Simulation summary

formula & symmetry & system & functional & remark & result & measured \\
\hline
orthorhombic VPaO$_{5}$ (100) surface & #57 & - & r2SCAN & - & surface formation energy 0.8 J/m^2 & - \\
tetragonal TiScN$_{2}$ & #141 & - & r2SCAN & - & modulus of rigidity 191 GPa; Young's modulus of elasticity 457 GPa & - \\
tetragonal Zn$_{2}$CdMg$_{2}$Te$_{5}$ & #119 & - & r2SCAN's bands fitted to HSE06's (with spin-orbit coupling) & - & HSE06+SOC band gap of the bands used 2.03 eV & - \\
tetragonal dysprosium sulfofluoride (DySF) & #129 & - & HSE06 & 4f levels left out & theoretical bandgap 2.2 eV & - \\
monoclinic GaCuLaSrO$_{5}$ & #9 & gap: G0W0, wavelength: 248, period: 100, width: 30, height: 150 & r2SCAN with the gap of VASP's G₀W₀@r2SCAN, with independent particles & - & index of refraction of the film at 248 nm 2.11; extinction coefficient k of the film at 248 nm 0.20 & - \\
BiNiO3 & P21/c & (111) surface & r2SCAN & - & work function Φ 5.8 eV & - \\
orthorhombic Sc$_{3}$Se & #63 & - & r2SCAN & the magnetic order is undecided & maximum local magnetic moment 0.19 μ_B; magnetisation μ$_{0M}$ 0.00 T; absolute spin polarisation at the Fermi level 0.00 %; E(lowest non-FM order) − E(FM) -1 meV per magnetic atom & - \\
rhombohedral BiYO$_{3}$ & #161 & - & r2SCAN & - & volume 16 Å³/atom & - \\
ilmenite-type manganese metagermanate & #148 & - & r2SCAN+U & - & frequency of the softest optical mode at the Brillouin-zone center 160 cm-1 & - \\
hexagonal GaAgLi & #194 & - & phonons alone in r2SCAN, at 300 K & - & conduction-electron mean free path at room temperature calculated with r2SCAN plus any correction for spin-orbit interaction 9.1 nm; phonon-limited electrical resistivity at room temperature 12.14 μΩ cm & - \\
CoSO4 & Cmcm & - & r2SCAN & - & mass density 3.87 g cm⁻³; decomposition energy ΔE$_{d}$ (compound minus competing phases) -75 meV per atom; crystal binding energy relative to isolated atoms 4.58 eV/atom & density 3.87 g/cm³ (low-temperature orthorhombic, NiSO4 type, powder, 298 K) \\
antiperovskite AlLa$_{3}$N & #221 & - & r2SCAN, from the optical spectrum & - & plasma frequency of the conduction electrons 3.36 eV & - \\